Within DFT-HSE06, ScMn2Ga4 [I4/mmm] is found to have a DOS near EF (about ±0.2 eV) of 0.439 states/eV per atom, a spin polarisation in the vicinity of the Fermi level of -3.67 % and a highest spin magnetic moment among all atomic sites of 4.049 μB. Ni₅SnSb [P4/mmm, #123] was studied in vdW-DF-cx, where its DOS near EF (about ±0.2 eV) equals 0.555 states/eV per atom. Within DFT-HSE06, Re₂IrNi₃Ga₂ [P4̄m2, #115] is found to have a DOS near EF (about ±0.2 eV) of 0.562 states/eV per atom. CaMgFeGa₂ [P4/mmm, #123] was studied in TASK (remark: not the ground state; doubtful), where its DOS near EF (about ±0.2 eV) equals 0.216 states/eV per atom. AgCu2 [Cmcm] (+4.5% shear strain between [100] and [010]) was studied in AM05, where its DOS near EF (about ±0.2 eV) equals 0.299 states/eV per atom. Within DFT-r2SCAN, SnPt2S2Se4 [P3m1] (remark: doubtful: the average over energy may be far from the value at the Fermi level itself, and can even change the other way) is found to have a DOS near EF (about ±0.2 eV) of 0.094 states/eV per atom. Within DFT-PBEsol, NiCuAl₄ [C2/m, #12] is found to have a DOS near EF (about ±0.2 eV) of 0.414 states/eV per atom. Within DFT-PBEsol, La₂PdPtGe₂N₂ [P4̄m2, #115] (+1.6% strain along [110], no Poisson relaxation) is found to have a DOS near EF (about ±0.2 eV) of 0.397 states/eV per atom, a strain energy of 2.393 meV/atom and a tension-positive uniaxial stress of 2.726 GPa. Ta₂N (ditantalum nitride) [P3̄1m, #162] (under uniaxial strain of +1.2% in the [11̄00] direction) was studied in DFT-HSE06, where its DOS near EF (about ±0.2 eV) equals 0.264 states/eV per atom, its strain energy equals 2.138 meV/atom and its tension-positive uniaxial stress equals 4.706 GPa. Within MS1, Nb₇Sn [I4/mmm, #139] is found to have a DOS near EF (about ±0.2 eV) of 1.144 states/eV per atom. Within DFT (LDA), RbLaAs [Imm2, #44] is found to have a DOS near EF (about ±0.2 eV) of 0.720 states/eV per atom. Within DFT (LDA), Ti5ZnGa2 [I4/mmm] is found to have a DOS near EF (about ±0.2 eV) of 0.971 states/eV per atom. MgLuCu₂ [Fm3̄m, #225] was studied in WC, where its DOS near EF (about ±0.2 eV) equals 0.682 states/eV per atom and its average electron speed at the Fermi level equals 5.351 10⁵ m/s. Nb₆GaSn [Pm3̄, #200] was studied in DFT (LDA), where its DOS near EF (about ±0.2 eV) equals 1.547 states/eV per atom. CrPt₆Sn [P4/mmm, #123] (lattice parameters set to CrRh₆Sn values) was studied in DFT-r2SCAN, where its DOS near EF (about ±0.2 eV) equals 0.905 states/eV per atom, its spin polarisation in the vicinity of the Fermi level equals 48.62 % and its highest spin magnetic moment among all atomic sites equals 2.918 μB. Within DFT (LDA), Nb₃B₄ [Immm, #71] (under +1.5% shear between [010] and [100]) is found to have a DOS near EF (about ±0.2 eV) of 0.297 states/eV per atom. Within DFT-HSE06, LuNi₄Ga₂Al [R3̄m, #166] ((101̄0) in-plane biaxial strain of -1%) is found to have a DOS near EF (about ±0.2 eV) of 0.347 states/eV per atom, a strain energy of 1.676 meV/atom and a mean in-plane stress σ∥ (positive = tensile) of -1.837 GPa. Within DFT-PBEsol, ordered PuSe₀.₂₅S₀.₇₅ [Pm3̄m, #221] ((001) in-plane biaxial strain of +2.4%) is found to have a DOS near EF (about ±0.2 eV) of 3.318 states/eV per atom, a spin polarisation in the vicinity of the Fermi level of 90.73 %, a highest spin magnetic moment among all atomic sites of 4.955 μB and a mean in-plane stress σ∥ (positive = tensile) of 4.810 GPa. SnIn₂GeP₄ [Fmm2, #42] (+3% (001) biaxial strain, out-of-plane dimension fixed) was studied in mBEEF, where its DOS near EF (about ±0.2 eV) equals 0.102 states/eV per atom. In2CoNiBi2 [R3m] was studied in vdW-DF-cx, where its DOS near EF (about ±0.2 eV) equals 0.524 states/eV per atom. Ni₂Ge (dinickel germanide) [P4/nmm, #129] was studied in MS0 (remark: doubtful: the average over energy may be far from the value at the Fermi level itself, and can even change the other way), where its DOS near EF (about ±0.2 eV) equals 0.281 states/eV per atom. Within DFT-PBEsol, WCo₅Pd₂ [Fmmm, #69] is found to have a DOS near EF (about ±0.2 eV) of 1.256 states/eV per atom, a spin polarisation in the vicinity of the Fermi level of -50.57 % and a highest spin magnetic moment among all atomic sites of 1.312 μB. Within PBEsol+SOC, Fe₄Ga₃Ge [P4/mmm, #123] is found to have a DOS near EF (about ±0.2 eV) of 1.003 states/eV per atom, a highest spin magnetic moment among all atomic sites of 0.719 μB and a largest absolute orbital contribution to an atom's magnetic moment of 0.035 μB. Co2CuAl4 [C2/m] was studied in DFT-PBEsol, where its DOS near EF (about ±0.2 eV) equals 0.713 states/eV per atom, its spin polarisation in the vicinity of the Fermi level equals -22.18 %, its Voigt–Reuss–Hill shear modulus equals 53.21 GPa, its modulus of elasticity (Hill average) equals 138.7 GPa, its highest spin magnetic moment among all atomic sites equals 0.344 μB and its VRH Poisson's ratio equals 0.303. NbNiSi₃ [Cmmm, #65] (+1.6% strain along [001], no Poisson relaxation) was studied in HISS, where its DOS near EF (about ±0.2 eV) equals 0.382 states/eV per atom, its strain energy equals 3.160 meV/atom and its tension-positive uniaxial stress equals 4.551 GPa. Within AM05, RhCu₃ [I4/mmm, #139] (under +3.6% shear between [100] and [001]) is found to have a DOS near EF (about ±0.2 eV) of 0.700 states/eV per atom and an average electron speed at the Fermi level of 2.166 10⁵ m/s. Within HSEsol, L10 TiRh ((001) in-plane biaxial strain of +1%) is found to have a DOS near EF (about ±0.2 eV) of 0.780 states/eV per atom and an average electron speed at the Fermi level of 5.320 10⁵ m/s. U₃RuRh₂Sn₃ [P6̄, #174] was studied in DFT-PBEsol, where its DOS near EF (about ±0.2 eV) equals 1.823 states/eV per atom, its spin polarisation in the vicinity of the Fermi level equals 85.65 % and its highest spin magnetic moment among all atomic sites equals 1.840 μB. Within DFT-r2SCAN, ScMnAu₂ [P4/mmm, #123] (remark: not the ground state) is found to have a DOS near EF (about ±0.2 eV) of 0.602 states/eV per atom, an average electron speed at the Fermi level of 5.946 10⁵ m/s, a spin polarisation in the vicinity of the Fermi level of 2.48 % and a highest spin magnetic moment among all atomic sites of 4.222 μB. Within LDA+SOC, InB₂NSb₂ [P3m1, #156] is found to have a DOS near EF (about ±0.2 eV) of 0.083 states/eV per atom. TiHgS2 [R-3m] was studied in DFT-r2SCAN, where its DOS near EF (about ±0.2 eV) equals 0.224 states/eV per atom and its average electron speed at the Fermi level equals 2.675 10⁵ m/s. Within HISS, W₄AuGeC₂ [P6̄m2, #187] is found to have a DOS near EF (about ±0.2 eV) of 0.393 states/eV per atom.